Calculated properties

We ran DFT (PBEsol) on Nb₅CN₄ (R3̄m) and found that its enthalpy of formation is -1.11 eV/atom.